1. GaMe3 adsorbed on amorphous SiO2 with 4.1 Si-CH3 per nm², coverage 0.69 per nm², reacted: split into GaC2H6 (on O) and CH3 (on Si), 1 Ga-C bond opened: rev-vdW-DF2//r2SCAN+rVV10 (remark: not checked against measurements; one small patch, and a learned potential made the glass; other products may be lower) ΔE_ads, reactive, from the gas phase (exothermic < 0) -1.34 eV
2. atomic H adsorbed on Si(111), with one CH3 on each top Si atom, coverage 0.87 per nm², reacted: CH4 (with CH3 from the surface, unbound): HSE06-D3//r2SCAN+rVV10 (remark: not checked against measurements; other products may be lower) ΔE_ads, reactive, from the gas phase (exothermic < 0) -1.63 eV
3. Hf(NMe2)4 adsorbed on hydroxylated monoclinic HfO2(001), with 7.6 bridging OH per nm², coverage 0.95 per nm², reacted: HfC8H25N4 (with H from the surface, on Hf and O): r2SCAN+rVV10 (remark: not checked against measurements; other products may be lower) ΔE_ads, reactive, from the gas phase (exothermic < 0) -2.95 eV
4. SiCl2 adsorbed on bare Cu(111), coverage 1.14 per nm², reacted: split into SiCl (on Cu) and Cl (on Cu), 1 Si-Cl bond opened: r2SCAN+rVV10 (remark: this method missed its lab check; other products may be lower) ΔE_ads, reactive, from the gas phase (exothermic < 0) -2.59 eV
5. SnF₄ on hydroxylated α-Al₂O₃(0001) with 15.3 bridging OH per nm², coverage 0.73 per nm², reacted: split into SnOHF3 (with OH from the surface, on O) and F (on Al), 1 Sn-F bond opened: HSE06-D3//r2SCAN+rVV10 (remark: not checked against measurements; other products may be lower) ΔE_ads, reactive, from the gas phase (exothermic < 0) -2.42 eV
6. O₂ adsorbed on clean Ge(100)-(2×2), primitive cell, buckled dimers, coverage 0.78 per nm², reacted: split into 2 × O (on Ge), 1 O-O bond opened: rev-vdW-DF2//r2SCAN+rVV10 (remark: the same calculation in r2SCAN+rVV10 missed its lab check; other products may be lower) ΔE_ads, reactive, from the gas phase (exothermic < 0) -4.91 eV
7. SiCl4 adsorbed on bare β-Si3N4(10-10), coverage 0.76 per nm², reacted: split into SiCl2 (on N) and 2 × Cl (on Si), 2 Si-Cl bonds opened: HSE06-D3//r2SCAN+rVV10 (remark: not checked against measurements; other products may be lower) ΔE_ads, reactive, from the gas phase (exothermic < 0) -6.99 eV
8. hexafluoroacetylacetone (enol) adsorbed on bare rutile TiO2(110), coverage 0.87 per nm², reacted: split into C5HO2F6 (on Ti) and H (on O), 1 O-H bond opened: RPBE-D3//r2SCAN+rVV10 (remark: not checked against measurements; depends on the slab's thickness; other products may be lower) ΔE_ads, reactive, from the gas phase (exothermic < 0) -1.52 eV
9. InEt3 adsorbed on bare β-Ga2O3(010), coverage 0.73 per nm², reacted: split into InC4H10 (on O) and C2H5 (on Ga), 1 In-C bond opened: RPBE-D3//r2SCAN+rVV10 (remark: not checked against measurements; the surface is metastable, as it has a lower form; other products may be lower) ΔE_ads, reactive, from the gas phase (exothermic < 0) -3.10 eV
10. MoO₂Cl₂/Si₀.₅Ge₀.₅(100) adsorption system, clean p(2×2) substrate with buckled dimers, coverage 0.82 per nm², reacted: split into MoO2Cl (on Ge and Si) and Cl (on Si), 1 Mo-Cl bond opened: rev-vdW-DF2//r2SCAN+rVV10 (remark: the same calculation in r2SCAN+rVV10 missed its lab check; one random arrangement of the alloy; other products may be lower) ΔE_ads, reactive, from the gas phase (exothermic < 0) -2.62 eV
11. Sn(NMe2)4 adsorbed on bare RuAl(110), coverage 1.00 per nm², reacted: split into SnC6H18N3 (on Al and Ru) and C2H6N (on Al and Ru), 1 Sn-N bond opened: rev-vdW-DF2 (remark: the same calculation in r2SCAN+rVV10 missed its lab check; other products may be lower) ΔE_ads, reactive, from the gas phase (exothermic < 0) -3.95 eV
12. AlEt3 adsorbed on bare Mo(110), coverage 0.89 per nm², reacted: split into AlC4H10 (on Mo) and C2H5 (on Mo), 1 Al-C bond opened: rev-vdW-DF2 (remark: the same calculation in r2SCAN+rVV10 missed its lab check; counts from the monomer, though the vapour can be largely dimers; other products may be lower) ΔE_ads, reactive, from the gas phase (exothermic < 0) -2.77 eV
13. HCl adsorbed on hydroxylated wurtzite ZnO(10-10), with 3.0 terminal OH, 3.0 bridging OH and 3.0 H2O per nm², coverage 0.75 per nm², reacted: split into Cl (unbound) and H (on O), 1 Cl-H bond opened: rev-vdW-DF2//r2SCAN+rVV10 (remark: not checked against measurements; other products may be lower) ΔE_ads, reactive, from the gas phase (exothermic < 0) -1.05 eV
14. GeCl₄ on the bare cobalt (0001) surface, coverage 1.19 per nm², reacted: split into Ge (on Co) and 4 × Cl (on Co), 4 Ge-Cl bonds opened: rev-vdW-DF2 (remark: the same calculation in r2SCAN+rVV10 missed its lab check) ΔE_ads, reactive, from the gas phase (exothermic < 0) -4.97 eV
15. Hf(NEtMe)4 adsorbed on hydroxylated bixbyite Y2O3(111), with 3.1 bridging OH per nm², coverage 0.52 per nm², reacted: HfC12H33N4 (with H from the surface, on O and Y): ωB97M-V//r2SCAN+rVV10 (remark: not checked against measurements; other products may be lower) ΔE_ads, reactive, from the gas phase (exothermic < 0) -2.49 eV